DFT results

[r2SCAN+rVV10 with HSE06 band edges] Pmc21 InGaN2(010) [wurtzite (10-10)] on Ia-3 Ho2O3(100) (remark: 4f levels left out): valence-band edge of InGaN2 above that of Ho2O3 = 0.935 eV, conduction-band edge of InGaN2 above that of Ho2O3 = -3.01 eV
[r2SCAN+rVV10 with HSE06 band edges] Fm-3m K2S(111)/Fd-3m Ge(111) heterointerface: valence-band edge of K2S above that of Ge = -1.77 eV, conduction-band edge of K2S above that of Ge = 0.919 eV
[r2SCAN+rVV10 with HSE06 band edges] I-42d CaGeN2(110)/R-3m RbTmO2(10-14) heterointerface (remark: 4f levels left out): valence-band edge of CaGeN2 above that of RbTmO2 = 1.57 eV, conduction-band edge of CaGeN2 above that of RbTmO2 = 0.461 eV
[r2SCAN+rVV10 with HSE06 band edges] P-3m1 Ge2Sb2Te5(0001)/P2_1/c TaON(100) heterointerface: valence-band edge of Ge2Sb2Te5 above that of TaON = 2.66 eV, conduction-band edge of Ge2Sb2Te5 above that of TaON = -0.0834 eV
[r2SCAN+rVV10 with HSE06 band edges] P4/nmm SnO(001) on P-43m Cu3TaS4(100): valence-band edge of SnO above that of Cu3TaS4 = 1.08 eV, conduction-band edge of SnO above that of Cu3TaS4 = -1.52 eV
[r2SCAN+rVV10 with HSE06 band edges] P63/mmc CaIn2P2(0001) on F-43m BN(110): valence-band edge of CaIn2P2 above that of BN = 3.22 eV, conduction-band edge of CaIn2P2 above that of BN = -1.43 eV
[r2SCAN+rVV10 with HSE06 band edges] P-3m1 MgBe2N2(0001) on Fm-3m MgO(100), fit 2: valence-band edge of MgBe2N2 above that of MgO = 2.01 eV, conduction-band edge of MgBe2N2 above that of MgO = 0.744 eV
[r2SCAN+rVV10 with HSE06 band edges] Immm RbO(011)/Fm-3m GeTe(110) heterointerface, lattice match 2: valence-band edge of RbO above that of GeTe = -0.458 eV, conduction-band edge of RbO above that of GeTe = 2.76 eV
[r2SCAN+rVV10 with HSE06 band edges] F-43m CdSe(111)A on R-3m Bi2Se3(0001): valence-band edge of CdSe above that of Bi2Se3 = 0.559 eV, conduction-band edge of CdSe above that of Bi2Se3 = 1.73 eV
[r2SCAN+rVV10 with HSE06 band edges] Immm LiC(011) on Fm-3m BaTe(100): valence-band edge of LiC above that of BaTe = -2.07 eV, conduction-band edge of LiC above that of BaTe = 0.528 eV
[r2SCAN+rVV10 with HSE06 band edges] R-3m GeSb2Te4(0001) on P63mc ZnS(10-10) [4H polytype], fit 3: valence-band edge of GeSb2Te4 above that of ZnS = 1.68 eV, conduction-band edge of GeSb2Te4 above that of ZnS = -1.53 eV
[r2SCAN+rVV10 with HSE06 band edges] P4_12_12 TeO2(101)/P4_2/mbc SeO2(100) heterointerface: valence-band edge of TeO2 above that of SeO2 = 2.31 eV, conduction-band edge of TeO2 above that of SeO2 = 1.42 eV
[r2SCAN+rVV10 with HSE06 band edges] Fddd Ag2SeO4(111)/Pm-3m BaSnO3(100) heterointerface, lattice match 2: valence-band edge of Ag2SeO4 above that of BaSnO3 = 0.454 eV, conduction-band edge of Ag2SeO4 above that of BaSnO3 = -0.0957 eV
[r2SCAN+rVV10 with HSE06 band edges] Pnnm RuAs2(001)/Fm-3m HfO2(111) heterointerface, lattice match 2: valence-band edge of RuAs2 above that of HfO2 = 3.14 eV, conduction-band edge of RuAs2 above that of HfO2 = -1.30 eV
[r2SCAN+rVV10 with HSE06 band edges] P6_3/mmc K3Sb(0001)/P4_2/mnm TiO2(101) heterointerface: valence-band edge of K3Sb above that of TiO2 = 2.62 eV, conduction-band edge of K3Sb above that of TiO2 = 0.119 eV
[r2SCAN+rVV10 with HSE06 band edges] Fd-3m La2Hf2O7(110)/R-3m Sb2Te2Se(0001) heterointerface: valence-band edge of La2Hf2O7 above that of Sb2Te2Se = -1.75 eV, conduction-band edge of La2Hf2O7 above that of Sb2Te2Se = 3.94 eV